Calculated properties

Within HSE06 ΔSCF, an added As atom (bonded to 3 Si at 2.42 to 2.46 Å; 0.6 Å into the Si0.75Ge0.25 from the interface) at a Si dangling bond (backed by three Si) with As in place of the Si (charge 0; 0.6 Å into the Si0.75Ge0.25 from the interface) in a stack of SiO₂ on the (001) surface of Si₀.₇₅Ge₀.₂₅ constrained in plane to the silicon lattice (remark: atoms' shifts narrowly missed their lab check; one small model of the interface; the alloy is an ordered stand-in) is found to have a difference of the As 3d binding energy from that of gaseous AsH3 (the solid's counted from the valence band maximum of Si0.75Ge0.25, and the gas's from the vacuum level) of -8.06 eV.
An added As atom (bonded to 1 O at 1.83 Å and 2 Si at 2.38 to 2.39 Å; 0.5 Å into the Si from the Si/SiO2 interface at the channel's upper face) at a Si dangling bond (backed by two Si and one O) with As in place of the Si (charge 0; 0.5 Å into the Si from the Si/SiO2 interface at the channel's upper face) in a stack of HfO₂/SiO₂ gate stack on Si(001) was studied in r2SCAN ΔSCF on HSE06 geometries (remark: atoms' shifts narrowly missed their lab check; one small model of the interface), where its difference of the As 3d binding energy from that of gaseous AsH3 (the solid's counted from the valence band maximum of Si, and the gas's from the vacuum level) equals -7.19 eV.
The mean line of the regular As atoms inside the GaAs in a stack of Ga-terminated GaAs(001)/HfO₂ heterostructure was studied in HSE06 ΔSCF (remark: one small model of the interface), where its difference of the As 3d binding energy from that of gaseous AsH3 (the solid's counted from the valence band maximum of GaAs, and the gas's from the vacuum level) equals -8.34 eV.